Calculated properties

a V_O–F pair near the monoclinic HfO2(001)/amorphous SiO2 heterointerface (0.7 Å into the monoclinic HfO2 from interface 1) was studied in HSE06 hybrid DFT (remark: one site in one model; shallow levels aren't counted; its rebonding leaves an atom further out short of a bond), where its equilibrium defect charge state for EF at the monoclinic HfO2 VBM equals 1 e and its stable charge state at EF = E_CBM of monoclinic HfO2 equals -1 e.